Simulation summary

Compound; Space group; Case; Method; Remark; Result
rhombohedral Zr3TaC2N2; R-3m; -; r2SCAN meta-GGA; -; density of states within about 0.4 eV of the Fermi level 0.290 states/eV per atom
Y3Pt2AuZn3; -; thin film exposing the (10-10) face, ca. 13 Å thick; rVV10; -; calculated band gap 0.00 eV
trigonal BaYPt2P2(11-20); P-3m1; 10.3-Å-thick slab; WC; -; density of states within about 0.2 eV of the Fermi level 0.513 states/eV per atom
V4In2CN; P-3m1; O substituting for N, 1 in 4; r2SCAN meta-GGA; -; density of states within about 0.4 eV of the Fermi level 0.776 states/eV per atom
rhombohedral Bi2InFeO6; R3; neutral V_{O} center (4-fold site), supercell of 30 atoms; HSE06 hybrid DFT; -; "calculated widest gap near the Fermi level 1.504 eV; calculated gap between filled and empty levels 1.504 eV; net spin moment of the cell 15 μB; largest spin moment on one atom 4.191 μB"
orthorhombic Fe4PtPd3; Cmmm; neutral V_{Pd} center (site 1 of 3), supercell of 32 atoms; BEEF-vdW; -; "density of states within about 0.4 eV of the Fermi level 0.817 states/eV per atom; spin polarisation near the Fermi level -64.51 %; net spin moment of the cell 52.47 μB; largest spin moment on one atom 2.985 μB"
rock-salt AlAs; -; -; r2SCAN meta-GGA; -; density of states within about 0.4 eV of the Fermi level 0.354 states/eV per atom
UAl4; Imma; (100) surface, 6.5 Å film; DFT (PBEsol); not the ground state; magnetic moment 0.52 μB/atom
hexagonal BaAuGe; P-6m2; -; r2SCAN+SOC; -; "density of states within about 0.2 eV of the Fermi level 0.794 states/eV per atom; mean Fermi velocity 3.694 10⁵ m/s"
tetragonal Ir2Ni3Cu3Al8; P4mm; -; SCAN+rVV10; -; density of states within about 0.4 eV of the Fermi level 0.324 states/eV per atom
Ti2AlN MAX phase; -; -; r2SCAN meta-GGA; -; density of states within about 0.4 eV of the Fermi level 0.426 states/eV per atom
trigonal ZrTa4Nb3N8; P3m1; -; WC; doubtful: it includes the strain energy of another functional's geometry; formation energy -1.56 eV/atom
Ag2TeS2Se; Cmc21; (010) surface, 12.6 Å film; optB88-vdW; doubtful: it includes the strain energy of another functional's geometry; surface energy 0.18 J/m2
monoclinic Ni3AgSn3(0 1 0); Cm; 4.1-Å-thick slab; r2SCAN meta-GGA; -; "mean distance to the nearest neighbour 2.501 Å; distance between the film's outermost nuclei 2.721 Å; shortest distance between two atoms 2.425 Å"
triclinic Sc8CuC4; P-1; Mg_{Sc} center (site 1 of 2), on 1 of 16 sublattice sites; PET-OMat-S (machine-learned potential); -; substitution energy 0.82 eV
trigonal Ca3STe2(11-20); P-3m1; 6.4-Å-thick slab; SCAN+rVV10; doubtful: it includes the strain energy of another functional's geometry; surface energy 0.86 J/m2